Simulation summary

* AlRu3Ti2 [P4/mmm, No. 123]: DFT-r2SCAN minimum Ti–Ru interatomic distance 2.61 angstrom, minimum Ru–Al interatomic distance 2.62 angstrom
* GaLiNa2F6 [P2_1/c, No. 14]: DFT-r2SCAN convex hull distance ΔE_hull 0.0 meV atom⁻¹, atomization energy per atom 4.24 eV per atom, density 3.63 g/cm^3
* Na6P4O10·4H2O [P-1, No. 2]: DFT-r2SCAN hydrostatic pressure coefficient of the energy gap 32.0 meV/GPa, calculated bandgap volume deformation potential αV -1.32 eV, calculated volume deformation potential of the minimum direct band gap -1.38 eV, incompressibility K 41.2 GPa
* Rb4VBr6 [R-3c]: r2SCAN+U+rVV10 mean atomic volume 34.6 A^3/atom
* Pt2Cu2ZnGa2 [C2/m]: DFT-r2SCAN total DOS at the Fermi energy calculated with SOC 0.21 per eV per atom
* Ru5FeV6 [Immm, No. 71]: DFT-r2SCAN V-3d N(EF) per eV per V atom 1.35, Fe-3d N(EF) per eV per Fe atom 0.40, Ru-4d N(EF) per eV per Ru atom 0.50
* AgAuAl [P-6m2]: DFT-r2SCAN Ag-site Vzz -0.72 ×10²¹ V/m², electric field gradient asymmetry η at the silver nucleus 0.00, Al-site Vzz 2.24 ×10²¹ V/m², electric field gradient asymmetry η at the aluminum nucleus 0.00, magnitude of e²qQ/h at the Al site 7.93 MHz, highest Al NQR frequency 2.38 MHz
* C4H12Cl2CuN20 [P4nc, No. 104]: r2SCAN+rVV10 shifted to the HSE06 gap direct absorption onset at α = 1 μm⁻¹ 4.67 eV, calculated absorption onset relative to the band gap 0.94 eV, direct absorption onset at α = 10 μm⁻¹ 6.80 eV, optical absorption coefficient for vertical transitions at a wavelength of 589 nm 0.00 per μm, ideal PCE at 0.5 μm absorber thickness (direct transitions only) 0.1 %
* NaLi2Tl3Br6 [C2/m]: r2SCAN+rVV10 formation energy -1.31 eV per atom
* BaAuSe3 [P21/m]: r2SCAN+rVV10 mean net atomic charge of Ba from Bader analysis 1.48 e, mean net atomic charge of Au from Bader analysis 0.02 e, mean net atomic charge of Se from Bader analysis -0.50 e
* CoMgSc3 [P2_1/m, No. 11]: DFT-r2SCAN ρλ product along the least favorable axis 38.0 ×10⁻¹⁶ Ω m², degree of spin polarization of the current 33 %
* DyCo2Si2 [I4/mmm]: DFT-r2SCAN spectral extent of optical hyperbolicity 0.00 eV, mean imaginary part of the interband dielectric function from 800 to 2500 nm 31
* Co2Zr2Mg [Immm, No. 71]: DFT-r2SCAN mean atomic volume 16.9 A^3/atom
* RbCoNpSe3 [P21/m]: r2SCAN+rVV10 minimum Co–Se interatomic distance 2.46 angstrom, minimum Np–Se interatomic distance 2.84 angstrom, minimum Rb–Se interatomic distance 3.44 angstrom
* AuBaGe2 [Cmcm, No. 63]: DFT-r2SCAN mean net atomic charge of Ba from Bader analysis 1.29 e, mean net atomic charge of Au from Bader analysis -0.88 e, mean net atomic charge of Ge from Bader analysis -0.20 e
* BaCuB2O5 [C2]: DFT-r2SCAN hydrostatic pressure coefficient of the energy gap 7.8 meV/GPa, calculated bandgap volume deformation potential αV -0.44 eV, calculated volume deformation potential of the minimum direct band gap -0.04 eV, slope of ln(magnetic moment) vs. ln(volume) 0.07, incompressibility K 55.6 GPa
* HfScCS [P-3m1, No. 164]: DFT-r2SCAN imaginary part of the interband dielectric function at 0.5 eV 47, imaginary part of the interband dielectric function at 0.75 eV 20, imaginary part of the interband dielectric function at 1 eV 5.0, imaginary part of the interband dielectric function at 1.25 eV 4.9, imaginary part of the interband dielectric function at 1.5 eV 7.8, imaginary part of the interband dielectric function at 2 eV 7.5
* SnCu3Cs2F12 [R-3m, No. 166]: DFT-r2SCAN convex hull distance ΔE_hull 0.0 meV atom⁻¹, atomization energy per atom 3.92 eV per atom, density 4.48 g/cm^3, ΔEf with SOC -2.424 eV per atom
* PtBaGeO6 [P312, No. 149]: r2SCAN+SOC (remark: may be wrong, to judge by measurements) magnetocrystalline anisotropy constant -47.3 MJ/m³, E_MAE -39 meV per magnetic atom
* SrNa6Cl8 [Fm-3m, No. 225]: r2SCAN+rVV10 occupation n_3p per Cl atom 5.8, Cl 3p-band center vs. VBM (occupied states) -0.80 eV
* 1T-Gd2CCl2: r2SCAN+rVV10 shifted to the HSE06 gap long-wavelength refractive index 2.63, high-frequency relative permittivity 6.91, n(589 nm) 2.42, static electronic birefringence 0.366, birefringence at 589 nm 0.249, direct absorption onset at α = 1 μm⁻¹ 1.47 eV
* Zn2Pt4HfMg [P4/mmm, No. 123]: DFT-r2SCAN Drude plasma frequency 5.83 eV, root-mean-square Fermi velocity 8.58 ×10⁵ m/s, figure of merit ρ0λ 12.7 ×10⁻¹⁶ Ω m², min. plasma freq. 2.92 eV, Drude plasma energy (maximum over directions) 6.84 eV, resistivity scaling figure of merit ρλ for the best axis 9.45 ×10⁻¹⁶ Ω m²
* PdRh4Sr2Sb3 [P-4m2, No. 115]: DFT-r2SCAN minimum Rh–Sb interatomic distance 2.57 angstrom, minimum Rh–Pd interatomic distance 2.63 angstrom, minimum Sr–Rh interatomic distance 3.34 angstrom
* HgAc2O4 [C2/m, No. 12]: DFT-r2SCAN convex hull distance ΔE_hull 0.0 meV atom⁻¹, atomization energy per atom 5.48 eV per atom, density 8.72 g/cm^3, ΔEf with SOC -2.784 eV per atom
* Co7Hf4Si6 [Im-3m, No. 229]: DFT-r2SCAN mean atomic volume 13.1 A^3/atom
* RhPd3O6 [Cmmm, No. 65]: DFT-HSE06 size of the largest magnetic moment inside any rhodium atomic sphere 0.63 μ_B
* AgCaSb [P6_3/mmc, No. 194]: r2SCAN+rVV10 DOS at the Fermi level 0.021 per eV per atom
* Zn5Ni2Ti4 [P2/m, No. 10]: DFT-r2SCAN ρλ product along the least favorable axis 25.0 ×10⁻¹⁶ Ω m², degree of spin polarization of the current -8 %
* Pd2Se3 [Cmcm, No. 63]: r2SCAN+rVV10 average Bader volume of Pd 18.5 Å3, average Bader volume of Se 25.6 Å3
* ZrScAs2 [I4_1/amd, No. 141]: DFT-r2SCAN magnitude of e²qQ/h at the Zr site 1.32 MHz, highest Zr NQR frequency 0.395 MHz, As-site Vzz 0.60 ×10²¹ V/m², electric field gradient asymmetry η at the arsenic nucleus 0.61, magnitude of e²qQ/h at the As site 4.54 MHz, highest As NQR frequency 2.41 MHz
* Tl2HgTe [R-3m, No. 166]: r2SCAN+rVV10 shifted to the HSE06 gap real part of the refractive index at 589 nm with the electric field perpendicular to c 5.95, real part of the refractive index for E ∥ c at 589 nm 4.94
* GdY3V4O16 [C222], 155Gd Mössbauer spectrum: DFT-r2SCAN Gd IS (vs. SmPd3 source) 0.59 mm/s, Gd quadrupole coupling constant 2.95 mm/s, Gd-site Vzz 6.69 ×10²¹ V/m², electric field gradient asymmetry η at the gadolinium nucleus 0.17